crystal; symmetry; theory; result
orthorhombic Br1 C1 Gd2 N3; #65; DFT-r2SCAN; "elastic constant (C11) 134 GPa; elastic constant (C12) 59.4 GPa; elastic constant (C13) 50.5 GPa; elastic constant (C22) 181 GPa; elastic constant (C23) 61.2 GPa; elastic constant (C33) 149 GPa"
triclinic Ag2 Cl6 Cu1 Sr1; #1; r2SCAN+rVV10; "hole mass (at 8° from c) 3.5 m_e; hole mass (at 9° from a) 7.0 m_e; hole mass (at 6° from the normal to the ac plane) 38 m_e"
Tl2CuCl3F; Cmmm; DFT-r2SCAN; "hole mass (along a) 0.60 m_e; hole mass (along b) 4.1 m_e; hole mass (along c) 4.3 m_e"
La2PdAg; Amm2; DFT-r2SCAN; "field gradient Vzz (Pd) -5.35 ×10²¹ V/m²; field gradient's asymmetry (Pd) 0.85; quadrupole coupling size (Pd) 85.3 MHz; highest NQR line (Pd) 23.1 MHz; field gradient Vzz (Ag) -5.45 ×10²¹ V/m²; field gradient's asymmetry (Ag) 0.90"